Simulation summary

According to r2SCAN meta-GGA, Sc3GeTe2 [Fddd] has a mean atomic volume of 24.1 Å^3/atom.

At the PET-OMat-S (machine-learned potential) level, the (11-20) surface of FeCo3Pd2 [P3m1] (3.9 Å film) shows a specific surface energy of 1.91 J m⁻².

According to HSE06 hybrid DFT, a silver-for-selenium substitution (Ag$_{\mathrm{Se}}$) (site 2 of 2) in beta-selenium(IV) oxide (1-in-8 replacement) has a calculated width of the largest electronic gap close to E$_F$ of 2.357 eV, a calculated electronic gap between occupied and empty levels of 1.379 eV, a net magnetic moment of the simulation cell (spin only) of 1 μB and a max. atomic spin moment m$_s$ of 0.540 μB.

At the SOGGA level, a selenium-for-chlorine substitution (Se$_{\mathrm{Cl}}$) in Ag$_2$ClF$_2$ [Fddd] (1-in-6 replacement) (remark: doubtful: it includes the strain energy of another functional's geometry) shows a substitutional energy of 0.84 eV.

At the N12 level, Ti3Ag3S8 [R-3m] shows a calculated energy band gap of 0.00 eV.

At the rev-vdW-DF2 level, an isolated sheet of yttrium(III) iodide [R$\bar{3}$] (2-layer slab) shows a cleavage energy of 0.19 J m⁻².

According to r2SCAN+SOC, TaPtSi [Pnma] has an average DOS within approximately ±0.4 eV of the Fermi level of 0.481 states/eV per atom.

At the PET-OMat-S (machine-learned potential) level, Mg$_2$CdZn$_2$Se$_5$(100) [I$\bar{4}$m2] (thickness t = 4.1 Å) shows a specific surface energy of 0.28 J m⁻².

At the HSE06 hybrid DFT level, Sc$_2$Fe$_3$Si(10$\bar{1}$0) [P6$_3$/mmc] (thickness t = 12.7 Å) shows a calculated energy band gap of 0.00 eV.

According to r2SCAN meta-GGA, a rhodium-for-niobium substitution (Rh$_{\mathrm{Nb}}$) (12-fold site) in Nb$_5$Te$_4$ [I4/m] (1-in-15 replacement) (remark: doubtful: the cells may differ in a second way, such as a distortion that only some of them made, so their differences needn't come from the stated change) has an average DOS within approximately ±0.4 eV of the Fermi level of 0.360 states/eV per atom.

According to DD-RSH-CAM+SOC, a neutral O vacancy in KGeO6I [P312] (27-atom cell) has a calculated width of the largest electronic gap close to E$_F$ of 5.926 eV and a calculated electronic gap between occupied and empty levels of 5.926 eV.

At the DFT-LDA level, a copper-for-molybdenum substitution (Cu$_{\mathrm{Mo}}$) in 2H-molybdenum disulphide [P6$_3$/mmc] (12.5% Cu doping) (remark: doubtful) shows a net magnetic moment of the simulation cell (spin only) of 0.247 μB and a max. atomic spin moment m$_s$ of 0.049 μB.